Simulation summary

Q: What does rev-vdW-DF2 give for MoO2Cl2 on the (321) surface of molybdenum precovered with 16.2 boron atoms per nm² (periodic surface cell of 1.11 square nanometres) (remark: it may split as it lands; the search may have missed a lower arrangement of the layer)?
A: The longest Mo-O bond length within the adsorbate is 1.94 Å.

Q: What does RPBE//rev-vdW-DF2 give for Pt(PF3) adsorbed on Pt(111) (remark: the same calculation in rev-vdW-DF2 missed its lab check)?
A: The formation energy (against Pt(s), HF(g), PH3(g) and H2(g)) is -1.58 eV.

Q: What does optB86b-vdW on r2SCAN geometries give for Os diffusion via vacancies in nickel disilicide (NiSi2) [Fm-3m] (occupying the Ni lattice site, associated with a missing Ni atom) (remark: not checked against measurements)?
A: The solute-vacancy binding energy (positive if they attract) is 0.02 eV.

Task: estimate the r2SCAN result for V_In near the In0.5Ga0.5As/InP(001) interface, with the In0.5Ga0.5As pseudomorphic (depth 5.1 Å in In0.5Ga0.5As from interface 1, 4 As nearest neighbours) (remark: one site in one model; the defect moves or rebonds away from this site; the same calculation in HSE06 missed its lab check).
Answer: effective correlation energy U (charge -1) 0.21 eV

Task: estimate the r2SCAN+rVV10 result for the band of the antisymmetric Si-N stretch of NH bonded to two Si (one mode per cell) at the reacting site after the step N-H* + Si(nPr)(OMe)3 → N-Si(nPr)(OMe)2* + MeOH on β-Si3N4(0001) with 6.0 NH2 and 6.0 NH per nm² (1.5 nm² cell) (remark: such values missed their lab check in r2SCAN+rVV10; the product may have lower forms).
Answer: harmonic wavenumber 978 cm-1

Q: What does r2SCAN give for an O atom (bonded to 2 Ga; 3.43 Å from the defect) at an O vacancy (charge 0; the missing O was bonded to 2 In and 1 Ga; nearest metals In at 1.3 Å, In at 1.8 Å, Ga at 2.9 Å, Zn at 3.3 Å and Zn at 3.5 Å) in amorphous In-Ga-Zn oxide (In:Ga:Zn = 1:3:2) (remark: such values missed their lab check; a learned potential made the glass)?
A: The quadrupole coupling C_Q of ¹⁷O is -4.85 MHz and the field-gradient asymmetry η is 0.65.

Task: estimate the r2SCAN result for an O atom (bonded to 2 Ga and 2 Zn; 3.68 Å from the defect) at interstitial H (charge +1; as a hydroxyl; nearest metals Ga at 2.4 Å, Zn at 2.4 Å, Ga at 3.0 Å, Zn at 3.1 Å and Zn at 3.5 Å) in amorphous GaZnO_x (Ga/Zn = 1/1) (remark: such values missed their lab check; a learned potential made the glass).
Answer: quadrupole coupling C_Q of ¹⁷O 2.43 MHz and field-gradient asymmetry η 0.73

Task: estimate the LAK on r2SCAN geometries result for an O atom (bonded to 1 In and 2 Ga; 3.91 Å from the defect) at an O vacancy (charge +2; the missing O was bonded to 2 In, 1 Ga and 1 Zn; nearest metals Ga at 2.0 Å, In at 2.1 Å, Zn at 2.2 Å, In at 2.2 Å and In at 3.4 Å) in a-InGaZnO (In:Ga:Zn = 3:2:1) (remark: such values missed their lab check; a learned potential made the glass).
Answer: quadrupole coupling C_Q of ¹⁷O 3.89 MHz

Q: What does RPBE at r2SCAN's lattice give for a H–Sn defect pair (H_i–Sn_In) in CuAu-I ordered In0.5Ga0.5As (In and Ga in alternate (001) planes (the real alloy is mostly random), charge 0, Cs symmetry, local vibrational mode: the 2nd highest of 3, a bend or wag of H across its bond to Sn)?
A: The harmonic wavenumber (64-site cell, one k-point) is 722 cm-1.

Task: estimate the r2SCAN+rVV10 result for HfO2:N,F in the polar Pca21 orthorhombic phase, 1.56% N and 1.56% F anion-site substitution (Pbcm-mediated uniform switching, O displaced through the metal planes, Hf32O62NF supercell, no external stress).
Answer: mean travel of the anions relative to the cations 0.694 Å and effective charge of an anion over its travel -2.01 e

Q: What does ωB97M-V//ωB97X-D3(BJ) give for the gas-phase dissociation MnCp(CO)2(PF3)⁺ → MnCp(CO)(PF3) + CO⁺ (remark: not checked against measurements; the double hybrid and the other functionals disagree; a ground state's spin is unsure)?
A: The dissociation energy at 0 K is 8.70 eV.

Q: What does r2SCAN with HSE06 band edges give for a Si-for-Se substitution (SiSe) in ordered Mg0.125Zn0.875Se [F-43m] (ordered alloy, 16e Wyckoff site, 4-fold Zn coordination, average bond length 2.47 Å) (remark: may be too deep)?
A: The zero phonon line (electron capture at charge +2) is 1.83 eV, the relaxation energy (electron capture at charge +2) is 1.71 eV, the mean phonon energy (electron capture at charge +2) is 14 meV, the lower bound on the Huang Rhys factor (electron capture at charge +2) is 118.4 and the classical barrier to nonradiative capture (electron capture at charge +2) is 0.00 eV.

Task: estimate the r2SCAN on PBEsol geometries result for Re on Ag's site at the 1/2⟨110⟩ edge dislocation in silver (Ag) [Fm-3m] (dislocation with b = 1/2⟨110⟩ lying along ⟨112⟩ in the (111) slip plane, defect–image distance 9.9 Å along the line) (remark: this method missed its lab check; only the best place tried, as it's hardly bound or is repelled).
Answer: binding energy to the dislocation (positive if they attract) -0.03 eV

Task: estimate the r2SCAN result for the 12 non-hydroxyl O atoms (those within 4 Å of the defect) at interstitial H (charge -1; as a hydroxyl; nearest metals Zn at 2.2 Å, In at 2.3 Å, In at 2.6 Å, In at 2.8 Å and In at 3.4 Å) in amorphous InZnO_x (In/Zn = 5/1) (remark: not checked against measurements; a learned potential made the glass; it may ionize in a larger cell; metals trap two of the electrons, and in HSE06 such forms are almost never as stable as charge +1; without the cell's charged background, about 0.2 eV higher per unit of positive charge).
Answer: mean initial-state O 1s binding-energy shift (relative to the same atoms without the defect) -0.09 eV

Task: estimate the all-electron r2SCAN ΔSCF on r2SCAN+rVV10 geometries result for a C atom (bonded to 3 H and Re) of gaseous methyltrioxorhenium (ReO3Me) (isolated molecule) (remark: its lab check passed, but lacked some of these elements).
Answer: core-level C 1s binding-energy shift (relative to C bonded to 4 H in gaseous CH4) 0.66 eV

Task: estimate the r2SCAN result for the H interstitial at the Al-terminated θ-CuAl2(001)–Ta-terminated WC-type TaN(0001) coincidence interphase boundary (one impurity atom per 1.08 nm², near-coincidence match of 3:15 surface cells, in-plane rotation 15°, misfit accommodated by straining TaN 0.1% and -3.7%) (remark: not checked against measurements; an idealized interface, with no sites tried inside the TaN).
Answer: segregation energy from an interstitial site in bulk CuAl2 (negative if bound) (most stable site) -0.35 eV

Task: estimate the r2SCAN on HSE06 geometries result for Co on Sn's site in rutile SnO2 [P42/mnm] (charge 0, spin 1/2, about D2h symmetry, nucleus: Co with 6 O at 1.91 to 1.93 Å, part of the defect and with the most spin) (remark: transition-metal guests' couplings missed their lab check; the orbital term is left out, and may be large; in a test radical the isotropic part was over 25% off the all-electron value).
Answer: isotropic ⁵⁹Co hyperfine coupling a -108 MHz and axial ⁵⁹Co hyperfine coupling b (A∥ = a + 2b) -102 MHz

Task: estimate the PBEsol on r2SCAN geometries result for Si diffusion via vacancies in Al1 Ir1 [Pm-3m] (occupying the Ir lattice site, associated with a missing Ir atom) (remark: not checked against measurements; an upper bound; activation energies built on it missed their lab check).
Answer: migration barrier (in all three dimensions) 3.79 eV and top of the highest hop in which the guest moves (above the lowest guest-vacancy pair) 0.85 eV

Task: estimate the PBE0-D3(BJ)//ωB97X-D3(BJ) result for gaseous WCl5(NHtBu) (name: (tert-butylamido)pentachlorotungsten) (remark: not checked against measurements).
Answer: vertical ionization energy 9.49 eV, vertical electron affinity 3.41 eV, adiabatic electron affinity 3.64 eV and anion vertical detachment energy 3.81 eV

Task: estimate the PBE0-D3(BJ)//ωB97X-D3(BJ) result for the gas-phase ligand exchange ScCp2Cl + Al(CH3)3 → Sc(CH3)CpCl + Al(CH3)2Cp (remark: not checked against measurements).
Answer: reaction enthalpy at 298 K 141.8 kJ/mol

Task: estimate the ωB97X-D3(BJ) result for the transition state of the gas-phase protolysis Si(CH3)3(N(CH3)2) + CH3CH2OH → Si(CH3)3(OCH2CH3) + HN(CH3)2 (via the spin-singlet route).
Answer: magnitude of the imaginary frequency 309 cm-1 and total Hirshfeld charge on the first reactant's atoms 0.21 e

Task: estimate the r2SCAN result for complex of one oxygen vacancy and 2 fluorine atoms near the a-HfO2/a-Al2O3 interface (z = 0.1 Å into amorphous Al2O3, with z = 0 at interface 1) (remark: one site in one model; shallow levels aren't counted; includes a wider rearrangement of the stack; its depth differs with its charge).
Answer: stable charge with the Fermi level at the VBM of amorphous HfO2 2 e and stable charge with the Fermi level at the CBM of amorphous HfO2 0.00 e

Q: What does r2SCAN give for a Si dangling bond (backed by three C) with added Br near the interface of nitrided SiO2 on the polar faces of 4H-SiC (interface 1 of nitrided SiO2 on Si-face 4H-SiC (0001), 0.7 Å into the 4H-SiC) (remark: one site in one model; the site was built around H, so may be tight; a lower structure may be missing; its depth differs with its charge; not checked against measurements)?
A: The binding energy (positive if bound) relative to a free Br atom (charge 0 before and after) is 3.42 eV, the binding energy (positive if bound) relative to a free Br atom (Fermi level at the VBM of 4H-SiC) is 2.35 eV, the binding energy (positive if bound) relative to a free Br atom (Fermi level at mid-gap of 4H-SiC) is 3.42 eV and the binding energy (positive if bound) relative to a free Br atom (Fermi level at the CBM of 4H-SiC) is 3.25 eV.

Task: estimate the rev-vdW-DF2 result for the band of the rock of CH3 bonded to Si (the higher in wavenumber of 2 such; one mode per cell) at the reacting site after the step SiMe3* → SiMe2* + Me* (earlier: SiMe3(NMe2) dissociates at its bond to NMe2) on pristine Al(111) slab (slab model with a cell area of 1.1 nm²) (remark: not checked against measurements; the product may have lower forms).
Answer: infrared intensity (per cell, field normal to the surface) 10 km/mol